Calculated properties

| crystal | space group | method | density [g/cm³] | energy above competing phases [meV/atom] | cohesive energy [eV/atom] | states at Fermi level [per eV per atom] |
|---|---|---|---|---|---|---|
| Al3MnN4 | P-4m2 | r2SCAN | 3.72 | 108 | 5.41 | 0.06 |